DFT results

| compound | system | method | remark | result |
|---|---|---|---|---|
| H atom transfer from adsorbed CH3C(CH2)C(CH2)CH2 to the Al-terminated RuAl(100) surface, leaving CH3C(CH)C(CH2)CH2* | - | rev-vdW-DF2 | this method missed its lab check | forward activation barrier from the adsorbed reactant 1.29 eV |
| clean Rh(111) | Cl atom (in Cl4Nb; bonded to Nb, and to Rh of the surface; one of 3 alike) of reacted NbCl5 (split into Cl4Nb (on Rh) and Cl (on Rh)), coverage = 1.01/nm2 | r2SCAN on r2SCAN+rVV10 geometries | other products may be lower | Bader effective charge of chlorine in the ground state -0.50 e; Bader charge on Cl in the core-hole state, including the charge of the hole -0.02 e; Bader electron gain ΔN of the adsorbate in response to core ionization (overestimates the transferred charge) 0.71; difference between the highest and lowest initial-state Cl 2p3/2 shifts of like atoms 0.24 eV |
| the aqueous cleavage of the Si-N bond of Si(NH2)3-N(SiH3)2 (a cluster model of silicon nitride) by water (helped by H2PO4⁻) | 3 further explicit waters, etchant at 1 mol/L, associative path | ωB97M-V/C-PCM//B3LYP-D4 | this method missed its lab check; in ωB97M-V/SMD it lies below a neighboring minimum, so is no barrier from that side | ΔG‡(TS2, H transfer) measured from the separated reactants at 25 °C 24.1 kJ/mol |
| amorphous 1:3:6 indium-gallium-zinc oxide | Zn atom (bonded to 4 O at 1.83 to 2.10 Å), melt-quench model no. 4, without defects | r²SCAN | such values missed their lab check; a learned potential made the glass | ⁶⁷Zn quadrupole coupling constant (C_Q) -27.6 MHz; quadrupole asymmetry parameter η 0.56 |